formula	symmetry	case	method	remark	result	experiment
Mg-Zr-Co compound MgZrCo4	F-43m, cubic	-	PBEsol+DMFT	-	largest local d moment surviving at long times in the paramagnet 0.406 μB; largest instantaneous d-electron local moment 1.487 μB	-
Fe5NiIr5Ga	P1	-	PET-OMat-S (machine-learned potential)	not the ground state	formation energy -0.08 eV/atom	-
Sr-Ir-Au-In compound Sr2IrAuIn4	Amm2, orthorhombic	neutral gold vacancy, supercell size: 32 atoms	r2SCAN+D3(BJ)+SOC	-	average DOS within approximately ±0.4 eV of the Fermi level 0.469 states/eV per atom	-
Cu-Zn-Al compound Cu5Zn2Al	I4/mmm, tetragonal	(100) surface plane, film thickness 5.6 Å	LDA	doubtful: it includes the strain energy of another functional's geometry	surface formation energy 2.16 J/m2	-
hafnium copper silicide (Hf3Cu4Si2)	P-62m, hexagonal	neutral copper vacancy (9-fold site), supercell size: 27 atoms	HSE06	-	average DOS within approximately ±0.4 eV of the Fermi level 0.286 states/eV per atom	-
Pt-Pd-Al compound PtPd2Al	I4/mcm, tetragonal	(101) surface plane, film thickness 8.9 Å	mBEEF	-	workfunction 5.01 eV	-
lithium cadmium antimonide (Li2CdSb)	-	(110)-oriented film, thickness ≈ 7 Å, Mg substituted for the outermost Cd	PBEsol	-	mean nearest-neighbor separation 2.847 Å; thickness d from the bottommost to the topmost atom 4.813 Å; separation between a replacement atom and the closest atom in the rest of the thin film 2.934 Å	-
Sn3PtS6Se2	P3m1, trigonal	neutral antisite sulfur on the selenium sublattice (next to 3 Pt), 36-atom cell, μ_i = μ_i(pure element)	r²SCAN	doubtful: it includes the strain energy of another functional's geometry	E_f -0.06 eV	-
lanthanum iridium gallium germanide (LaIr2GaGe)	P4/nmm, tetragonal	(100) surface plane, film thickness 8.4 Å	rev-vdW-DF2	-	workfunction 4.04 eV	-
In4AlP4Sb	I-4m2	-	PBEsol	-	a-axis length 4.185 Å; unit cell dimension c 29.57 Å; crystallographic density D_x 4.693 g/cm3; mean nearest-neighbor separation 2.532 Å; minimum nearest-neighbour distance 2.420 Å	-
wurtz-kesterite Li2CoSnS4	-	-	r2SCAN0	-	calculated largest gap near E_F 4.101 eV; calculated E_LUMO − E_HOMO 4.101 eV; largest atomic spin magnetic moment 2.651 μB	band gap = 2.42 eV (monoclinic)
hexagonal KLiSO4	-	oxygen-site chlorine (2-fold site), substitution level 1/24	mBEEF	-	total spin moment per cell 1 μB; largest atomic spin magnetic moment 0.277 μB	-